| compound | system | functional | remark | Et − Ev (0/-1), 4H-SiC [eV] |
|---|---|---|---|---|
| Al substituting for the Si atom at a dangling-bond site (three C back bonds) near the interface between SiO₂ and the polar faces of 4H-SiC | depth 0.8 Å in the 4H-SiC, SiO₂ on Si-face (0001), interface 1 | DFT-HSE06 | one site in one model; one charge is only metastable; this method missed its lab check | 3.62 |